Computed values

According to r2SCAN+rVV10, the reaction Ru(chd)(CO)3 → Ru(chd)(CO)2* + CO (Ru(chd)(CO)3 = tricarbonyl(1,3-cyclohexadiene)ruthenium) on amorphous Si3N4 with 4.3 NH2 and 4.3 NH per nm² (1.16 nm² cell) (remark: one patch of a glass that a learned potential made; the slab has a lower form) has a Ru-N distance at the transition state (a bond that the reaction forms) of 2.78 Å, a Ru-C distance at the transition state (a bond that the reaction breaks) of 2.69 Å, a lower bound on the transition state's imaginary frequency of 114 cm-1 and a zero-point correction to the transition-state energy (relative to the separated reactants) of -0.04 eV.